Calculated properties

At the hybrid DFT (HSE06) level, Ga on the vanadium site (site 3 of 3) in V<sub>3</sub>SnO<sub>8</sub> in P1 (substituted fraction x = 1/9) shows a computed max. energy gap near E<sub>F</sub> of 2.314 eV, a computed energy of the lowest unoccupied state relative to the highest occupied state of 2.314 eV, a total magnetic moment per cell of 7 μ_B and a largest local spin magnetic moment μ<sub>spin</sub> of 0.871 μ_B.
At the hybrid DFT (HSE06) level, a freestanding sheet of NbS<sub>2</sub>Br<sub>2</sub> shows a computed max. energy gap near E<sub>F</sub> of 2.643 eV and a computed energy of the lowest unoccupied state relative to the highest occupied state of 2.643 eV.
At the hybrid DFT (HSE06) level, a neutral Sb-on-In antisite defect (site 3 of 5) in ordered InP<sub>0.4</sub>Sb<sub>0.6</sub> in Cm (40 atoms/cell) (remark: doubtful) shows a total magnetic moment per cell of 0.500 μ_B and a largest local spin magnetic moment μ<sub>spin</sub> of 0.073 μ_B.
According to v2-sregTM, the (010) surface of MgInBi in Pnma (10.0 Å film) has a density of states within about 0.2 eV of the Fermi energy of 0.373 states/eV per atom.